When a F–Y defect pair (F_O–Y_Ge) in alpha-quartz GeO2 in P3_121 (lowest-energy configuration for each charge state) is calculated with r2SCAN (remark: not checked against measurements), the P_min (q = 0), lowest principal value of the elastic dipole tensor P_ij (P > 0 for expansion) is 1.3 eV, the median of the three elastic dipole tensor eigenvalues for the defect with charge 0 (positive when the crystal tends to expand) is 4.9 eV and the highest principal component of the elastic dipole tensor, P_max (charge state 0, positive for expansion of the host) is 7.1 eV.
We ran DD-r2SCAN on a Sn–vacancy defect pair (Sn_In–v_In) in CuAu-I ordered InGaAs2 in P-4m2 (ordered alloy, lowest-energy configuration for each charge state) (remark: not checked against measurements) and found that its lowest principal elastic dipole moment at charge -1 and E_F = E_v (positive sign: defect expands the lattice) is -17.2 eV, its intermediate principal value of the elastic dipole tensor (positive = expansive) for charge state -1, Fermi level at the VBM is -8.8 eV and its elastic dipole tensor, max. principal value (q = -1, E_F at VBM, > 0 for expansion) is -6.0 eV.
We ran r2SCAN on a Se–vacancy defect pair (Se_P–v_In) in InP (lowest-energy configuration for each charge state) (remark: the spin is unsure) and found that its P_min (q = 0), lowest principal value of the elastic dipole tensor P_ij (P > 0 for expansion) is -5.8 eV, its median of the three elastic dipole tensor eigenvalues for the defect with charge 0 (positive when the crystal tends to expand) is -5.4 eV and its highest principal component of the elastic dipole tensor, P_max (charge state 0, positive for expansion of the host) is -0.6 eV.
We ran DD-r2SCAN on a F–Mg defect pair (F_O–Mg_Hf) in polar orthorhombic HfO2 in Pca2_1 (lowest-energy configuration for each charge state) (remark: not checked against measurements) and found that its lowest principal elastic dipole moment at charge -3 and E_F = E_v (positive sign: defect expands the lattice) is 1.4 eV, its intermediate principal value of the elastic dipole tensor (positive = expansive) for charge state -3, Fermi level at the VBM is 6.9 eV and its elastic dipole tensor, max. principal value (q = -3, E_F at VBM, > 0 for expansion) is 20.7 eV.
We ran HSE06 on a Pt–O defect pair (Pt_Si–O_i) in Si (lowest-energy configuration for each charge state) and found that its P_min (q = 0), lowest principal value of the elastic dipole tensor P_ij (P > 0 for expansion) is -3.3 eV, its median of the three elastic dipole tensor eigenvalues for the defect with charge 0 (positive when the crystal tends to expand) is -0.7 eV and its highest principal component of the elastic dipole tensor, P_max (charge state 0, positive for expansion of the host) is 21.6 eV.
When B on Si's site next to O on N's site in Si2N2O in Cmc21 (in its lowest form at each charge) is calculated with HSE06 (remark: not checked against measurements), the P_min (q = 0), lowest principal value of the elastic dipole tensor P_ij (P > 0 for expansion) is -13.9 eV, the median of the three elastic dipole tensor eigenvalues for the defect with charge 0 (positive when the crystal tends to expand) is -6.8 eV and the highest principal component of the elastic dipole tensor, P_max (charge state 0, positive for expansion of the host) is 2.6 eV.
We ran HSE06 on Si on Ga's site next to a vacancy of Ga in zinc-blende GaP in F-43m (in its lowest form at each charge) (remark: not checked against measurements) and found that its lowest principal elastic dipole moment at charge -1 and E_F = E_v (positive sign: defect expands the lattice) is -12.7 eV, its intermediate principal value of the elastic dipole tensor (positive = expansive) for charge state -1, Fermi level at the VBM is -7.0 eV and its elastic dipole tensor, max. principal value (q = -1, E_F at VBM, > 0 for expansion) is -5.5 eV.
We ran r2SCAN on Sr on Zr's site next to interstitial H in monoclinic ZrO2 in P21/c (in its lowest form at each charge) (remark: the pair may not be bound; not checked against measurements) and found that its lowest principal elastic dipole moment at charge -3 and E_F = E_v (positive sign: defect expands the lattice) is 15.6 eV, its intermediate principal value of the elastic dipole tensor (positive = expansive) for charge state -3, Fermi level at the VBM is 17.3 eV and its elastic dipole tensor, max. principal value (q = -3, E_F at VBM, > 0 for expansion) is 28.7 eV.